When the gas-phase dissociative ionization e⁻ + GaCl3(OMe2) → GaCl2(OMe2) + Cl⁺ + 2 e⁻ is calculated with CCSD(T)//ωB97X-D3(BJ) (remark: not checked against measurements), the thermodynamic threshold energy at 0 K is 17.39 eV.